DFT results

TiNiSi4 [R-3m, no. 166]
functional: DFT (PBEsol)
remark: without LO-TO splitting
top zone-centre optical mode: 418 cm-1

Pd2CuZn [Cmmm, no. 65]
functional: DFT (PBEsol)
density of states within about 0.4 eV of the Fermi energy: 0.233 states/eV per atom
highest Γ-point phonon frequency of the simulation cell: 234.3 cm-1

PdCu4Bi [F-43m, no. 216]
functional: SCAN
formation energy per atom: 0.07 eV/atom

K2TlAsCl6 [R3]
functional: r2SCAN meta-GGA
cell parameter a: 7.556 angstrom
lattice constant c: 19.11 angstrom
ρ_calc: 3.006 g/cc
average nearest-neighbor distance: 2.694 angstrom

CaBi2SnO6 [R3, no. 146], under 6 GPa pressure
functional: r2SCAN meta-GGA
V/N: 13.9 Å3/atom

NaCaAt3 [P6_3/mmc, no. 194], under 3 GPa pressure
functional: r2SCAN+D3(BJ)-ATM
V/N: 39.9 Å3/atom

Ta2Pb [I4/mmm, no. 139], -2.4% isotropic strain within the (110) plane
functional: r2SCAN meta-GGA
remark: without LO-TO splitting
top zone-centre optical mode: 176 cm-1

ordered AlP0.25As0.5Sb0.25 [I-42m, no. 121], +1% [100] uniaxial strain
functional: HSE06 hybrid DFT
computed E_gap: 1.79 eV

fluorite-type PtAl2 [Fm-3m, no. 225], strained +3.38% in shear between [001] and [110]
functional: HSE06 hybrid DFT
remark: without LO-TO splitting
top zone-centre optical mode: 298 cm-1

Mg5S3SeTe [Imm2], at 2 GPa
functional: DFT (PBEsol)
static relative permittivity: 7.0

TaVN2 [Pmn21]
functional: PET-MAD-S 1.6 (machine-learned potential)
remark: without LO-TO splitting
top zone-centre optical mode: 669 cm-1

Mg4SnSe5 [Immm, no. 71]
functional: DFT (PBEsol)
bulk modulus: 62 GPa

zircon-type HfSiO4, +1.5% [001] uniaxial strain
functional: SevenNet-l3i5 (machine-learned potential)
energy relative to the unstrained structure: 2.689 meV per atom
uniaxial tensile stress (negative in compression): 5.202 GPa

K3AuI2 [I4/mmm, no. 139]
functional: HSE06 hybrid DFT
ΘD (elastic): 119.3 K

Ru5Cu3 [P-6m2, no. 187], at the lattice parameters of Ru5Pt3
functional: DFT (PBEsol)
phonon-limited in-plane resistivity ρab at room temperature: 13.45 μΩ·cm
c-axis ρe-ph at room temperature: 29.87 μΩ·cm
dimensionless electron–phonon coupling λel-ph: 0.483
electronic MFP λe (T = 300 K): 5.013 nm

MgCd2HgS4 [Pm], -2.4% uniaxial strain along [001]
functional: r2SCAN meta-GGA
lowest ω_opt(Γ) (< 0 if imaginary): 29.48 cm-1
average electronic part of the relative permittivity: 5.497
directionally averaged long-wavelength refractive index: 2.345